PET-OMat-S (machine-learned potential) predicts that La3Li3Sb4 (space group I-43d) has a frequency of the lowest Γ-point optical mode (negative values denote imaginary frequencies) of 56.91 cm⁻¹.
DFT-r2SCAN gives ordered KBr₀.₈I₀.₂ (space group C2/m) an average volume per atom of 37.7 Å3/atom.
DFT-HSE06 predicts that LuPdAl (space group Pnma) has an average volume per atom of 19.1 Å3/atom.
DFT-r2SCAN predicts that Ti₂Ag₃ (space group I4/mmm) (at 15 GPa) has a calculated band gap E_g of 0.00 eV.
DFT-r2SCAN predicts that HfZrTi₂Nb₄Ge₄ (space group Amm2) (-1% uniaxial strain along [100]) has a calculated band gap E_g of 0.00 eV.
DFT-HSE06 predicts that Mg4Sn2S3Se3 (space group Cm) (remark: doubtful) has an electron band mass of 0.31 m_e.
DFT-r2SCAN gives Ca₂ZnO₃ (space group Immm) a Debye temperature derived from elastic moduli of 433.1 K.
DFT-PBEsol gives Ba₂AlBi₅ (space group I4mm) a lattice parameter a of 6.997 Å, a cell length c of 10.47 Å, a mass per unit volume of 8.722 g/cc and a mean distance to the closest neighbouring atom of 3.212 Å.
MACE-MPA-0 (machine-learned potential) gives In3AlNAs3 (space group R3m) an average volume per atom of 24.4 Å3/atom.
rVV10 predicts that Ga₄Al₄Se₇S (space group P3m1) has an average volume per atom of 25.3 Å3/atom.
SG4 gives Heusler Ni₂CuSn (-3% biaxial strain in the (111) plane) a density of states within about 0.2 eV of the Fermi energy of 0.515 states/eV per atom, an average v_F of 6.345 10⁵ m/s, an elastic strain energy of 25.68 meV per atom and a mean biaxial stress (tension positive) of -10.76 GPa.
DFT-PBEsol predicts that MnCo₂Zn (space group Fm3̄m) has a net magnetic moment μ of 0.81 μB/atom.
PET-MAD-S 1.6 (machine-learned potential) predicts that Ba₂Ag₄CuGe₃ (space group P4̄m2) has a frequency of the lowest Γ-point optical mode (negative values denote imaginary frequencies) of 27.50 cm⁻¹.
DFT-PBEsol predicts that Rh2NiAgAl4 (space group Amm2) (at 10 GPa) has a calculated band gap E_g of 0.00 eV.
r2SCAN+rVV10 predicts that SiTe (space group Cmc2₁) (remark: doubtful) has a hole effective mass (harmonic mean over directions) of 0.402 m_e.
DFT-PBEsol predicts that RbGaHf₂O₆ (space group P4/mmm) (+4.5% biaxial strain in the (110) plane, other dimensions held) (remark: doubtful: two programs disagree under PBEsol) has an elastic strain energy of 58.78 meV per atom.